Calculated properties

Mo6V3Nb (space group P-1) was studied in DFT-r2SCAN, where its EFG tensor eigenvalue Vzz for Nb equals 3.96 ×10²¹ V/m², its EFG asymmetry (Nb) equals 0.47, its Nb quadrupolar coupling magnitude equals 30.7 MHz and its highest ν_NQR(Nb) equals 5.02 MHz.
ZnBeTe2 (space group Cm) was studied in r²SCAN+rVV10, where its bulk modulus B0 equals 56 GPa.